Simulation summary

| crystal | space group | case | theory | remark | result |
|---|---|---|---|---|---|
| CaAg | Cmcm | (001) surface, 13.7 Å film | DFT-LDA | - | density of states within about 0.2 eV of the Fermi energy 0.623 states/eV per atom |
| TiSi | P63/mmc | - | DFT (PBEsol) | doubtful | density of states within about 0.2 eV of the Fermi energy 0.532 states/eV per atom |
| Al1 Co2 Nb1 | P4/mmm | - | r2SCAN meta-GGA | - | density of states within about 0.2 eV of the Fermi energy 0.672 states/eV per atom; average Fermi velocity 4.229 10⁵ m/s |
| gallium selenide | P6₃/mmc | - | MS2 | - | density of states within about 0.2 eV of the Fermi energy 0.321 states/eV per atom |
| zirconium triselenide | P2₁/m | nanosheet, 2 layers | rev-vdW-DF2 | doubtful | density of states within about 0.2 eV of the Fermi energy 0.103 states/eV per atom |
| (100) orthorhombic osmium diboride surface | Pmmn | 7.2 Å film | DFT (PBE) | - | density of states within about 0.2 eV of the Fermi energy 0.316 states/eV per atom |
| (111) L12 Cu₃Pt surface | - | 10.6 Å film | DFT (PBEsol) | - | density of states within about 0.2 eV of the Fermi energy 0.405 states/eV per atom |
| (010) indium antimonide surface | Pmmn | 15.2 Å film | r2SCAN+D3(BJ) | - | density of states within about 0.2 eV of the Fermi energy 0.514 states/eV per atom |
| hcp Ru | P63/mmc | (0001) surface, 17.0 Å film | DFT (PBEsol) | - | density of states within about 0.2 eV of the Fermi energy 0.967 states/eV per atom |
| (112̄0) C1 Ge1 Pb2 surface | R3m | 8.2 Å film | DFT (PBE) | - | density of states within about 0.2 eV of the Fermi energy 0.366 states/eV per atom |
| (112̄0) Fe1 Mn1 S1 Se1 surface | R3m | 5.2 Å film | r2SCAN meta-GGA | - | density of states within about 0.2 eV of the Fermi energy 0.290 states/eV per atom; spin polarization near the Fermi level 41.75 %; largest single-site spin moment (m_max) 3.747 μB |
| germanium diselenide | P3̄m1 | nanosheet, 4 layers | DFT (PBE) | - | density of states within about 0.2 eV of the Fermi energy 0.277 states/eV per atom |
| (100) Hf1 Mo1 N2 surface | Pnnm | 7.5 Å film | DFT (PBEsol) | - | density of states within about 0.2 eV of the Fermi energy 0.701 states/eV per atom |
| As1 Ga1 In1 Sb1 | P3m1 | - | DFT-LDA | - | density of states within about 0.2 eV of the Fermi energy 0.113 states/eV per atom |
| (010) Ni1 Pt1 Sn2 surface | Pnnm | 3.5 Å film | DFT (PBE) | - | density of states within about 0.2 eV of the Fermi energy 0.748 states/eV per atom |
| (110) cobalt surface | Fm3̄m | 5.0 Å film | DFT (PBE) | - | density of states within about 0.2 eV of the Fermi energy 1.223 states/eV per atom; spin polarization near the Fermi level -71.44 %; largest single-site spin moment (m_max) 1.861 μB |